PBEsol run on orthorhombic PbH₄ [Cmcm] finished: DOS near EF (about ±0.2 eV) = 0.166 states/eV per atom
PBE run on ScCu2 [I4/mmm] finished: DOS near EF (about ±0.2 eV) = 0.382 states/eV per atom, average vF = 5.020 10⁵ m/s
r2SCAN run on CuAl2-type Ta₂Ni finished: DOS near EF (about ±0.2 eV) = 0.882 states/eV per atom, melting temperature = 1862 K [measured: melting point = 1788 °C (incongruent)]
PBEsol run on trigonal TiWSe₂ [P3̄m1] finished: DOS near EF (about ±0.2 eV) = 0.729 states/eV per atom, average vF = 3.891 10⁵ m/s
LDA run on Sn [Pm-3m] finished: DOS near EF (about ±0.2 eV) = 0.551 states/eV per atom
RPBE run on orthorhombic ScTaGa₂ [Pmmm] finished: DOS near EF (about ±0.2 eV) = 0.654 states/eV per atom, average vF = 4.030 10⁵ m/s
SCAN run on tetragonal La₃Si₂ [P4/mbm], (001)-plane biaxial strain: -1.6% finished: DOS near EF (about ±0.2 eV) = 0.978 states/eV per atom
optB86b-vdW run on trigonal Ge₅C₃ [P3m1], at 12 gigapascals finished: DOS near EF (about ±0.2 eV) = 0.256 states/eV per atom
PBE run on rutile VO₂ [P4₂/mnm], (100)-plane biaxial strain: +1.6% finished: DOS near EF (about ±0.2 eV) = 0.553 states/eV per atom, electron spin polarization in an energy window around EF = 99.13 %, highest spin magnetic moment among all atomic sites = 0.852 μB, E_strained − E_unstrained = 5.043 meV atom⁻¹, mean in-plane stress σ∥ (positive = tensile) = 5.002 GPa
PBE+D3 run on ψ-Au₃In₂, (0001)-plane biaxial strain: +2% finished: DOS near EF (about ±0.2 eV) = 0.295 states/eV per atom
PBEsol run on WAl [P4/mmm] finished: DOS near EF (about ±0.2 eV) = 0.535 states/eV per atom, average vF = 7.829 10⁵ m/s
PBEsol run on AuAg3In3Ga [Amm2], -2% biaxial strain in the (010) plane finished: DOS near EF (about ±0.2 eV) = 0.336 states/eV per atom
r2SCAN+rVV10 run on ThAl [Cmcm], +3.6% uniaxial strain along [100] finished: DOS near EF (about ±0.2 eV) = 0.923 states/eV per atom, average vF = 3.722 10⁵ m/s, E_strained − E_unstrained = 7.937 meV atom⁻¹, uniaxial tensile stress (negative in compression) = 2.857 GPa
PBE run on orthorhombic HfNiSi₂ [Pmma], at 12 gigapascals finished: DOS near EF (about ±0.2 eV) = 0.482 states/eV per atom
WC run on LaYTe₆, 2D sheet, +3% in-plane biaxial strain (remark: doubtful) finished: DOS near EF (about ±0.2 eV) = 0.328 states/eV per atom
PBEsol run on In2AgSn [P4/mmm] finished: DOS near EF (about ±0.2 eV) = 0.431 states/eV per atom, average vF = 7.980 10⁵ m/s
PBEsol run on orthorhombic TaVWN₃ [Amm2], uniaxially strained by +1.2% along [001] finished: DOS near EF (about ±0.2 eV) = 0.408 states/eV per atom, E_strained − E_unstrained = 2.496 meV atom⁻¹, uniaxial tensile stress (negative in compression) = 6.892 GPa
BLYP run on tetragonal PtGe₃Se₃Te [P4/mmm] (remark: doubtful) finished: DOS near EF (about ±0.2 eV) = 0.225 states/eV per atom
PBEsol run on orthorhombic WTi₃Si₄ [Pmm2], at 6 gigapascals finished: DOS near EF (about ±0.2 eV) = 0.476 states/eV per atom
PBE run on orthorhombic RhCu₃ [Cmmm], (001)-plane biaxial strain: +1.5% finished: DOS near EF (about ±0.2 eV) = 0.766 states/eV per atom, average vF = 3.694 10⁵ m/s, E_strained − E_unstrained = 3.528 meV atom⁻¹
AM05 run on Sr2HfFeO6 [Fm-3m], +1.6% biaxial strain in the (001) plane finished: DOS near EF (about ±0.2 eV) = 0.408 states/eV per atom, electron spin polarization in an energy window around EF = -94.34 %, highest spin magnetic moment among all atomic sites = 1.750 μB
PBE run on MoTaW2 [P4/mmm], on the lattice of TiTaW2 finished: DOS near EF (about ±0.2 eV) = 0.378 states/eV per atom, average vF = 7.848 10⁵ m/s
PBEsol run on tetragonal LaYTi₂O₆ [P4/mmm], at 9 gigapascals finished: DOS near EF (about ±0.2 eV) = 0.370 states/eV per atom
PBE run on monoclinic CuZn₄ [C2/m], +3% strain along [100], no Poisson relaxation finished: DOS near EF (about ±0.2 eV) = 0.193 states/eV per atom, uniaxial tensile stress (negative in compression) = 4.359 GPa